Simulation summary

| formula | case | method | remark | stable charge with the Fermi level at the VBM of β-Ga2O3 [e] | stable charge with the Fermi level at the CBM of β-Ga2O3 [e] |
|---|---|---|---|---|---|
| Sn on Ga's site with added H near the interface of amorphous Al2O3 on β-Ga2O3(-201) | 0.5 Å into the β-Ga2O3 from interface 1 | HISS | one site in one model; shallow levels aren't counted; includes a wider rearrangement of the stack | 2 | 0.00 |
| an O vacancy near the interface of amorphous SiO2 on β-Ga2O3(010) | 0.9 Å into the β-Ga2O3 from interface 1, at a site bonded to 3 Ga | HISS | one site in one model; shallow levels aren't counted | 2 | 0.00 |